Computed values

compound, space group, method, result
RbFeCl4, "Pnma, orthorhombic", r²SCAN + SOC, magnetocrystalline energy 0.025 meV per magnetic atom
Co8NiSi4B2, "I-42m, tetragonal", r²SCAN + SOC, magnetocrystalline energy 0.039 meV per magnetic atom; anisotropy field Ba 1.6 T
CrNi15Sn4, "P4/mmm, tetragonal", r²SCAN + SOC, magnetocrystalline energy -0.13 meV per magnetic atom
ScNi2B2, "I4/mmm, tetragonal", r²SCAN + SOC, magnetocrystalline energy -0.0087 meV per magnetic atom